Simulation summary

| Crystal | Space group | System | Method | Electron work function [eV] |
|---|---|---|---|---|
| Hf3Si2As4 | Pmmn | (001) surface | r2SCAN | 5.3 |
| Ti$_4$Re$_3$Pd | P4/mmm, tetragonal | (201) slab | r2SCAN | 4.2 |
| ordered Sn$_{0.1}$Si$_{0.9}$ | Imm2, orthorhombic | (010) slab | r2SCAN | 4.6 |
| FeCo$_2$B | Pnma, orthorhombic | (120) slab | r2SCAN | 4.5 |
| Nb$_3$Ir$_2$B$_4$ | Immm, orthorhombic | (121) slab | r2SCAN | 4.7 |
| LiBC | I41md | (100) surface | r2SCAN | 3.3 |
| Os$_2$VGe | Fm$\bar{3}$m, cubic | (110) slab | r2SCAN+rVV10 | 4.8 |
| NaPt$_8$ | C2/m, monoclinic | (001) slab | r2SCAN | 3.9 |
| CuAl | P2/m, monoclinic | (001) slab | r2SCAN | 4.5 |
| Fe$_2$SiB$_2$ | Cmmm, orthorhombic | (111) slab | r2SCAN | 4.7 |
| Ti$_2$CBi | R$\bar{3}$m, rhombohedral | (0001) slab | r2SCAN+rVV10 | 4.9 |
| MgCoGa$_4$ | Pmma, orthorhombic | (101) slab, non-spin-polarized | r2SCAN+rVV10 | 4.3 |
| ScTaGe | P-62m | (10-12) surface | r2SCAN | 3.5 |
| Co3Si7 | Im-3m | (111) surface, no spin | r2SCAN | 4.6 |
| MnNb3O6 | P6322 | (0001) surface | r2SCAN | 3.5 |
| Ni$_3$Al$_2$Si$_3$ | R$\bar{3}$m, rhombohedral | (10$\bar{1}$4) slab, non-spin-polarized | r2SCAN | 4.5 |
| ZrPtGa$_2$ | Cmcm, orthorhombic | (112) slab | r2SCAN | 4.2 |
| ordered K$_{0.25}$Na$_{0.75}$ | P6$_3$/mmc, hexagonal | (20$\bar{2}$1) slab | r2SCAN | 2.5 |
| Pt$_3$Ga$_2$Si$_4$ | P$\bar{3}$m1, trigonal | (01$\bar{1}$3) slab | r2SCAN | 4.7 |
| Hf$_4$ZnN$_2$ | Cmcm, orthorhombic | (023) slab | r2SCAN | 3.5 |
| Nd$_4$Cu$_3$Sb$_8$ | P$\bar{4}$2m, tetragonal | (100) slab | r2SCAN | 4.2 |
| Zr2W3Re | Pmma | (101) surface | r2SCAN | 3.1 |
| ReGeSb | P4/nmm, tetragonal | (001) slab | PBEsol | 4.4 |
| ZrSiSb | Pnma, orthorhombic | (101) slab | r2SCAN | 4.4 |
| ScHf$_4$N$_5$ | I4/m, tetragonal | (100) slab | r2SCAN | 2.3 |
| Pd$_{20}$In$_4$B$_3$ | P$\bar{3}$m1, trigonal | (0001) slab | r2SCAN | 4.8 |
| TiTaFeCoAs2 | P21/m | (11-1) surface | r2SCAN | 4.2 |
| MgIr$_2$Be$_2$ | P4/mbm, tetragonal | (210) slab | r2SCAN | 4.2 |
| VNi2Be | P63/mmc | (20-21) surface, no spin | PBEsol | 4.6 |
| Ir$_2$Si | Pnma, orthorhombic | (011) slab | r2SCAN | 5.0 |
| Sc5Te4Se4 | C2/m | (001) surface | r2SCAN+rVV10 | 5.9 |
| BaCaSb | I4/mmm, tetragonal | (001) slab | r2SCAN+rVV10 | 1.7 |